Computed values

CuAlSn2 (Cmce) | r²SCAN | density ρ: 6.49 g/cm^3 | ΔE vs. competing phases: 99 meV atom⁻¹ | cohesive energy per atom: 3.52 eV/atom | DOS at E_F: 0.38 per eV per atom
Fe3Sr2PoO6 (I-42m) | r²SCAN | density ρ: 4.51 g/cm^3 | ΔE vs. competing phases: 26 meV atom⁻¹ | cohesive energy per atom: 5.08 eV/atom
NbTaAg2Te5 (P-1) | r2SCAN+rVV10 | density ρ: 7.91 g/cm^3 | ΔE vs. competing phases: 42 meV atom⁻¹ | cohesive energy per atom: 4.09 eV/atom | DOS at E_F: 0.38 per eV per atom
ordered Hg0.6Cd0.4Te (P3221) | r²SCAN | density ρ: 7.58 g/cm^3 | ΔE vs. competing phases: 60 meV atom⁻¹ | cohesive energy per atom: 1.77 eV/atom
CaMgBe4P4 (P-3m1) | r²SCAN | density ρ: 2.46 g/cm^3 | ΔE vs. competing phases: 3 meV atom⁻¹ | cohesive energy per atom: 3.97 eV/atom
Ga2MnSrO6 (C2/c) | r2SCAN+U | density ρ: 5.15 g/cm^3 | ΔE vs. competing phases: 17 meV atom⁻¹
BeP2 (Pna21) | r2SCAN+rVV10 | density ρ: 2.41 g/cm^3 | cohesive energy per atom: 4.03 eV/atom; vs experimental value: BeP2 (phase not stated): density 2.49 g/cm³
Ta3WMo (C2/m) | r²SCAN | density ρ: 16.07 g/cm^3 | ΔE vs. competing phases: -2 meV atom⁻¹ | cohesive energy per atom: 7.63 eV/atom | DOS at E_F: 0.76 per eV per atom
LuCoIn2 (Cmcm) | r²SCAN | density ρ: 9.51 g/cm^3 | ΔE vs. competing phases: 81 meV atom⁻¹ | cohesive energy per atom: 3.74 eV/atom | DOS at E_F: 0.43 per eV per atom
In2TiF6 (P-3m1) | r2SCAN+U | density ρ: 4.48 g/cm^3 | ΔE vs. competing phases: 41 meV atom⁻¹
PtBi2O6 (P321) | r2SCAN+rVV10 | density ρ: 9.70 g/cm^3 | ΔE vs. competing phases: 107 meV atom⁻¹ | cohesive energy per atom: 4.10 eV/atom | DOS at E_F: 0.03 per eV per atom
Ba4IrO8 (P3121) | r²SCAN | density ρ: 6.98 g/cm^3 | ΔE vs. competing phases: -9 meV atom⁻¹ | cohesive energy per atom: 5.14 eV/atom
GaSc2N3 (P-3m1) | r²SCAN | density ρ: 5.22 g/cm^3 | ΔE vs. competing phases: 186 meV atom⁻¹ | cohesive energy per atom: 5.70 eV/atom
Be4W3B4 (I4/mmm) | r²SCAN | density ρ: 10.71 g/cm^3 | ΔE vs. competing phases: 73 meV atom⁻¹ | cohesive energy per atom: 6.03 eV/atom | DOS at E_F: 0.27 per eV per atom
LaYFeVO6 (P21) | r2SCAN+U | density ρ: 6.07 g/cm^3 | ΔE vs. competing phases: 20 meV atom⁻¹
Al4Pd3Fe (Im-3m) | r²SCAN | density ρ: 7.29 g/cm^3 | ΔE vs. competing phases: 22 meV atom⁻¹ | cohesive energy per atom: 4.65 eV/atom | DOS at E_F: 0.21 per eV per atom